Calculated properties

According to HSE06 on r²SCAN geometries, an O atom (bonded to 2 In, 1 Ga and 1 Zn; to 2 In and 1 Ga without the defect; 3.23 Å from the defect) at an O vacancy (charge +2; the missing O was bonded to 2 In and 1 Ga; nearest metals In at 2.0 Å, Ga at 2.1 Å, Ga at 2.5 Å, In at 2.7 Å and Ga at 3.3 Å) in a-InGaZnO₄ (cooling rate 3 K/ps) (remark: such values missed their lab check; a learned potential made the glass) has an electric quadrupole coupling constant C_Q of the O-17 nucleus of -2.58 MHz.
At the transition-state theory on r²SCAN+rVV10 level, the etch step (*O)2SiF2 + SF4(g) → (*O)SiF3 + *OSF3 (SF4 breaking the Si-O back bond; once the site has reacted with 1 HF) on a-SiO₂ (4.1 OH/nm²) (cleavage of the 1.61 Å bond of the Si initially coordinated by F at 1.57 and 1.58 Å and O at 1.59 and 1.61 Å, cell area 1.45 nm²) (remark: this method missed its lab check on barriers; a higher saddle may lie on the way; a lower path may exist; one patch of a glass that a learned potential made; one site of one small amorphous model; the surface is metastable, as it has a lower form) shows a log10 of the reaction rate per free site in s⁻¹ from the gas phase at 1 Torr and 25 °C of -0.9, a log10 of the reaction rate per free site in s⁻¹ from the gas phase at 1 Torr and 250 °C of -0.3, a log10 of the reaction rate per free site in s⁻¹ from the gas phase at 1 Torr and 600 °C of 0.1, a common logarithm of the rate coefficient in s⁻¹ for crossing the barrier from the adsorbed state at 25 °C of 0.7, a common logarithm of the rate coefficient in s⁻¹ for crossing the barrier from the adsorbed state at 250 °C of 5.2 and a common logarithm of the rate coefficient in s⁻¹ for crossing the barrier from the adsorbed state at 600 °C of 7.6.
According to DD-PBE0 on HSE06 geometries, a substitutional Cr impurity at the Si site in sinoite (disilicon dinitride oxide) (charge -1, spin 3/2, about C1 symmetry, nucleus: N with 2 Si at 1.67 to 1.68 Å and 1 Cr at 1.91 Å, 1.91 Å from the atom with the most spin) has a ¹⁴N isotropic hyperfine coupling constant of -4.67 MHz, a nitrogen-14 anisotropic hyperfine parameter (A∥ − a)/2 of 0.54 MHz, a CQ(¹⁴N) of -1.77 MHz and a Voronoi spin population of the atom of 0.024 electrons.
At the binary-encounter-Bethe (BEB) theory on G0W0 levels//ωB97X-D3(BJ) level, gaseous GeF2(OH)2 (name: difluorodihydroxygermane) (remark: not checked against measurements) shows an electron-impact TICS at 200 eV of 7.63 Å², an electron-impact TICS at 500 eV of 4.89 Å² and an electron-impact TICS at 1000 eV of 3.08 Å².
According to HISS, a pair made of a substitutional C impurity at the Si site and a N vacancy in β-silicon nitride (3-coordinate N site, mean N–Si bond length 1.73 Å, spin-only moments 1 μB (charge +2) and 0 μB (charge +1)) (remark: one charge is never the lowest (negative U); such values missed their lab check) has a Franck–Condon energy EFC in final charge state +2, from the ground-state geometry of initial charge state +1 of 1.58 eV, a Huang–Rhys factor S for relaxation in charge state +2 from the geometry of charge state +1 of 40, an effective phonon frequency ħΩ for charge state +2 in the +2/+1 configuration coordinate diagram of 36 meV, a Franck–Condon energy EFC in final charge state +1, from the ground-state geometry of initial charge state +2 of 1.86 eV, a Huang–Rhys factor S for relaxation in charge state +1 from the geometry of charge state +2 of 36 and an effective phonon frequency ħΩ for charge state +1 in the +2/+1 configuration coordinate diagram of 48 meV.
According to r²SCAN, an O atom (bonded to 1 Ga and 3 Zn; 2.91 Å from the defect) at an O vacancy (charge +2; the missing O was bonded to 1 Ga and 3 Zn; nearest metals Ga at 2.0 Å, Zn at 2.1 Å, Zn at 2.7 Å, Zn at 2.8 Å and Ga at 3.4 Å) in a-InGaZnO (In:Ga:Zn = 1:3:6) (remark: not checked against measurements; a learned potential made the glass; without the cell's charged background, about 0.2 eV higher per unit of positive charge; with the core hole its sign may differ) has an O 1s XPS binding energy shift (initial-state approximation) referenced to the mean of all O sites in the defect-free film of 0.01 eV and an O 1s binding energy shift in the initial-state approximation, relative to the same atom without the defect of 0.45 eV.
According to HSE06 on r²SCAN+rVV10 geometries, wurtzite GaN with Li on 16.7% of the cation sites and Nb on 16.7% of the cation sites (stress-free, one quasi-random Ga32Li8Nb8N48 cell, uniform polarization reversal through the layered hexagonal structure) (remark: a structure has almost no gap, so the k-mesh may be too coarse) has a calculated electronic band gap (at the transition state) of 0.46 eV.
At the LAK with a full core hole on r²SCAN geometries level, an O atom (neighbours Ga at 1.85 Å (which has 4 O), Ga at 1.90 Å (4 O), Zn at 1.92 Å (4 O); 2.28 Å from the defect) at an O vacancy (charge 0; the missing O was bonded to 1 In, 1 Ga and 2 Zn; nearest metals In at 1.5 Å, Zn at 1.8 Å, Ga at 2.0 Å, Zn at 2.5 Å and Ga at 3.6 Å) in a-InGaZnO (In:Ga:Zn = 1:3:2) (smeared by 1 eV, energy axis anchored to the peak position measured for ZnO) (remark: not checked against measurements; a learned potential made the glass) shows an O K-edge absorption intensity at the top of peak 1 of 3 (as a cross section) of 0.99 Mb, an O K-edge XAS intensity at the top of peak 2 of 3 (as a cross section) of 0.96 Mb and an O K-edge NEXAFS cross section at the 3rd of 3 maxima of 0.58 Mb.
According to PBEsol ΔSCF on r²SCAN+rVV10 geometries, a surface Ga atom (bonded to 2 O and 2 F, and to Cl of the adsorbate; 1.2 Å below the adsorbate-free surface's top heavy atom; one of 2 alike) beside reacted SiMe3Cl (split into C3H9Si (on F) and Cl (on Ga)) on fluorinated β-Ga2O3(010), with 2.9 terminal F and 8.7 bridging F per nm² (coverage 0.73 per nm²) (remark: its lab check passed, but had no case like this; the surface is metastable, as it has a lower form; other products may be lower) has a Ga 2p3/2 binding energy shift relative to the substrate peak of 0.83 eV.
According to RPBE//rev-vdW-DF2, CH₃CCHCCH₂* → CH₂CCHCCH₂* + H* on Al/Cu-terminated η2-CuAl(001) (axes b < c < a) (remark: not checked against measurements) has an energy change of the surface reaction, each species adsorbed on its own of 0.60 eV.
According to RPBE, Zn diffusion along the coincidence interface of Cu(111) with C-terminated 3C-SiC(-1-1-1) (near-coincidence 13:9 cell, rotated through 13.9°, SiC layer under -1.4% and -1.4% in-plane strain) (remark: the same calculation in r2SCAN missed its lab check; an idealized interface) has an excess energy of Zn on a substitutional site over the most favorable Zn configuration there of 0.00 eV and an energy of substitutional Zn paired with an Cu-site vacancy, relative to the lowest-energy Zn state there of 0.26 eV.
According to r²SCAN, a Ga atom (bonded to 4 O; 3.82 Å from the defect) at interstitial H (charge -1; as H on metal; nearest metals Ga at 1.6 Å, Zn at 1.8 Å, Ga at 2.8 Å, Ga at 2.9 Å and Ga at 3.0 Å) in amorphous In-Ga-Zn oxide (In:Ga:Zn = 1:4:1) (remark: such values missed their lab check; a learned potential made the glass; usually not the lowest form at this charge) has a C_Q (e²qQ/h) of ⁷¹Ga of 18.4 MHz and a quadrupolar asymmetry of 0.14.
According to r²SCAN-D4//ωB97X-D3(BJ), the gas-phase dissociative electron attachment e⁻ + Ni(OH)(dmap) → Ni(dmap) + OH⁻ (dmap: 1-dimethylamino-2-propoxo) (remark: not checked against measurements) has a thermochemical threshold at 0 K of 2.72 eV.
At the TASK on r²SCAN geometries level, InSb (F-43m) with Zn on 3.12% of the In sites (4.5×10²⁰ cm⁻³) (periodic array of neutral dopants, at the undoped r2SCAN+rVV10 lattice, no spin-orbit coupling) (remark: not checked against measurements) shows a height of the valence-band maximum (VBM) above the Fermi energy of 0.207 eV and an energy difference between the conduction band edge and the Fermi level (Ec − EF) of 0.632 eV.
At the HISS + one-dimensional multiphonon theory with HSE06 coupling level, a pair made of a substitutional Ga impurity at the In site and an In vacancy in bixbyite indium oxide (In sites: CN = 6 to O, d_avg = 2.19 Å, and CN = 6 to O, d_avg = 2.19 Å, M = 1 μB (q = -2), 0 μB (q = -3), metastable at q = -3) (remark: one charge is never the lowest (negative U); such values missed their lab check badly, and real capture can be far faster) shows a direct MPE electron capture cross section at 300 K (initial charge -2) of 1.3e-17 cm².
At the DD-r²SCAN + one-dimensional multiphonon theory with HSE06 coupling level, a pair made of a Ge substitutional and a C interstitial defect in silicon-I (total spin moment of 1 μB in the +1 charge state and 0 μB in the 0 charge state) (remark: from an extrapolated curve; other routes probably dominate; such values missed their lab check badly, and real capture can be far faster) shows a σp(T = 300 K) for direct multiphonon capture of a hole at a defect of charge 0 of 5e-16 cm².
According to r²SCAN+rVV10//rev-vdW-DF2, the surface reaction of acac ligands with adsorbed CH₃CH₂OH to adsorbed Hacac and CH₃CH₂O on Pt(111) (Hacac: acetylacetone (enol), acac: acetylacetonate) (remark: the same calculation in rev-vdW-DF2 missed its lab check) has an Ea relative to separately adsorbed reactants of 0.26 eV.
According to r²SCAN ΔSCF on r²SCAN+rVV10 geometries, an O atom (in C3H7O; bonded to C, and to Ti of the surface) of the adsorbed product of the step Ti(OiPr)4 → Ti(OiPr)3* + OiPr* on clean TiN(100) surface (surface concentration Γ = 0.86 nm⁻²) (remark: its lab check passed, but had no case like this; not fully relaxed in its magnetic state; the product may have lower forms; the hole is probably overscreened in this small cell) has an O 1s BE (vs. EF, one-point calibration to experiment) of 531.32 eV.
At the DD-r²SCAN + one-dimensional multiphonon theory with HSE06 coupling level, a substitutional Li impurity at the Be site in wurtzite beryllium oxide [P6₃mc] (total spin moment of 1 μB in the 0 charge state and 0 μB in the -1 charge state) (remark: from an extrapolated curve; near or past the s-wave limit, so it only shows fast capture; such values missed their lab check badly, and real capture can be far faster) shows a σp(T = 300 K) for direct multiphonon capture of a hole at a defect of charge -1 of 9e-13 cm².
At the RPBE level, one adsorbed Nb atom on an Ta(110) substrate (unreacted with the surface) (remark: the same calculation in r2SCAN+rVV10 missed its lab check) shows an adatom binding energy Eb, free-atom reference (positive = bound) of 5.45 eV.
At the rev-vdW-DF2 level, Zr substituting for one Si atom at a depth of 1.9 Å in Si-terminated PtSi(011) (b < a < c setting) (remark: this method missed its lab check on pure metals) shows an E_f(Zr_Si) with respect to solid Zr and Si of 0.33 eV and a segregation energy relative to the equivalent site 5.1 Å below the surface (negative if this site is favored) of 0.03 eV.
According to ωB97M-V/C-PCM//B3LYP-D4, cleavage of the Si–C bond in Si(OH)₃-CH₃, a molecular model of low-k organosilicate glass, by aqueous HF (microsolvated with 1 extra H2O, 1 mol·L⁻¹ etchant, associative (via adduct)) (remark: this method missed its lab check; the change with temperature is unreliable) has a log10 k (Eyring, per bond, k in s⁻¹, 80 °C, 1 M etchant) of -17.7.
At the r²SCAN+rVV10 level, Al₀.₆₇Sc₀.₃₃N with dual cation substitution by Ca (4.17%) and Hf (4.17%) in the layered-hexagonal (h-BN-type) phase, layers held planar (fully relaxed, single Al₂₈Sc₁₆Hf₂Ca₂N₄₈ SQS) (remark: not checked against measurements) shows a relative energy (wurtzite phase = 0) of 56.9 meV per formula unit.
At the r²SCAN+rVV10//rev-vdW-DF2 level, the surface reaction Al(CH₃)F_ads → Al(CH₃)_ads + F_ads on single-crystal Rh(100) (remark: this method puts whole depositions too far uphill) shows an energy change of the surface reaction, each species adsorbed on its own of 0.83 eV.
At the r²SCAN level, a Zn atom (bonded to 3 O and 1 H; to 4 O without the defect; 1.72 Å from the defect) at an O vacancy holding one H (charge -1; as H on metal; the missing O was bonded to 2 In and 2 Zn; nearest metals In at 1.7 Å, In at 2.0 Å, Zn at 2.3 Å, Zn at 2.9 Å and Ga at 3.6 Å) in a-InGaZnO (In:Ga:Zn = 5:1:3) (remark: not checked against measurements; a learned potential made the glass; it may ionize in a larger cell; metals trap two of the electrons, and in HSE06 such forms are almost never as stable as charge +1; without the cell's charged background, about 0.2 eV higher per unit of positive charge; with the core hole its sign may differ) shows a Zn 1s XPS binding energy shift (initial-state approximation) referenced to the mean of all Zn sites in the defect-free film of 0.40 eV and a Zn 1s binding energy shift in the initial-state approximation, relative to the same atom without the defect of 0.06 eV.
At the optB88-vdW//rev-vdW-DF2 level, MoOBr₄_ads → MoOBr₃_ads + Br_ads on silicon-terminated Mo₅Si₃(110) (remark: this method puts whole depositions too far uphill) shows an energy change of the surface reaction, each species adsorbed on its own of -1.25 eV.
At the PBEsol on HSE06 geometries level, a pair made of a substitutional P impurity at the Si site and a substitutional Ti impurity at the Si site in 4H-silicon carbide (4H polytype, charge 0, spin 1/2, on the quasi-cubic site of Si and the quasi-cubic site of Si, about C1 symmetry, nucleus: Si with 4 C at 1.84 to 1.90 Å, 3.19 Å from the atom with the most spin) shows a Voronoi spin population of the atom of 0.013 electrons.
At the PBEsol on r²SCAN geometries level, Ca migration by the vacancy mechanism in RhAl [Pm-3m] (on Rh's site, paired with a vacancy of Rh, rich limits set by the pure elements or spontaneous vacancies, ignoring other compounds) (remark: the same calculation in r2SCAN missed its lab check; may not be converged with the cell's size; an upper bound; diffusion in real samples may be far faster) shows a Rh-rich activation energy for diffusion via equilibrium vacancies of 5.28 eV and an Al-rich activation energy for diffusion via equilibrium vacancies of 3.34 eV.
According to HSE06 on r²SCAN geometries, an O atom (bonded to 3 Ga and 1 Zn; to 2 Ga and 1 Zn without the defect; 3.60 Å from the defect) at interstitial H (charge -1; as a hydroxyl; nearest metals Ga at 2.2 Å, Ga at 2.2 Å, Zn at 2.4 Å, Ga at 2.9 Å and Ga at 3.1 Å) in a-Ga-Zn-O (cation ratio Ga:Zn = 2:1) (remark: such values missed their lab check; a learned potential made the glass; metals trap two of the electrons; the sign means little, as η is near 1) has an electric quadrupole coupling constant C_Q of the O-17 nucleus of 2.03 MHz.
According to r²SCAN+rVV10//rev-vdW-DF2, Al(CH₃CH(CH₂)CH₃)3Cl on an Al-terminated D0₂₃-ZrAl₃(110) slab (remark: the same calculation in rev-vdW-DF2 missed its lab check) has a formation energy w.r.t. Al(s) + CH₄(g) + HCl(g) + H₂(g) of 5.79 eV.
At the HISS level, missing O atom with H added, near the boundary of amorphous Al₂O₃ on amorphous InGaZnO₄ (at a depth of 0.4 Å in amorphous Al₂O₃ from interface 2) (remark: one site in one model; the defect moves or rebonds away from this site; an unsure charge correction; a lower structure may be missing; the passivant doesn't stay bonded at the defect; includes a wider rearrangement of the stack; not checked against measurements) shows an energy gain on capture of a free H atom (positive if bound) without change of the charge state +2 of 0.50 eV.
According to r²SCAN-D4/SMD//B3LYP-D4, Si-Si bond cleavage in Si(OH)₃-SiH₂PH₂ by OH⁻ in aqueous solution (P-doped Si cluster model) (microsolvated by 3 extra waters, 1 mol/L etchant, associative route) (remark: this method missed its lab check; in ωB97M-V/SMD it lies below a neighboring minimum, so is no barrier from that side) has a ΔG‡ of TS2 (Si–Si scission, 25 °C) measured from the separated reactants of 17.1 kJ/mol.